First-principles data

Within r²SCAN, an O vacancy with added F near the interface of orthorhombic Hf0.5Zr0.5O2(100) on amorphous SiO2 (0.3 Å into the orthorhombic Hf0.5Zr0.5O2 from interface 1) (remark: one site in one model; not checked against measurements) is found to have a binding energy (positive if bound) relative to interstitial F 5.9 Å into the amorphous SiO2 (Fermi level at the VBM of orthorhombic Hf0.5Zr0.5O2) of 3.06 eV.